DFT results

La6Sn3O2 (space group Cmmm), (021) surface by r2SCAN -> surface energy 0.73 J/m2